r2SCAN+rVV10 predicts that neutral antisite ruthenium on the titanium sublattice in K2TiRuO6 in No. 225 (40-atom simulation cell, with respect to the elemental phases) has a defect formation energy of 6.58 eV. r²SCAN predicts that Mg3Au2In in No. 123 has a unit-cell parameter a of 3.288 Å, a lattice parameter c of 10.66 Å, a density of 8.377 g/cm^3, a mean NN distance of 2.871 Å and a minimum distance between any two atoms of 2.810 Å. r²SCAN predicts that iron on the platinum site (next to 5 Se and 1 Te) in Ti2Pt2Se7Te in No. 6 (1 out of 4) (remark: doubtful: it includes the strain energy of another functional's geometry) has a substitutional energy of 0.83 eV. rev-vdW-DF2 gives NbPt2Se2STe3 in No. 8 an average DOS within approximately ±0.4 eV of the Fermi level of 0.566 states/eV per atom and a mixing enthalpy with respect to Cm NbPt2Se3Te3 and Cm NbPt2S3Te3 of -20.45 meV atom⁻¹.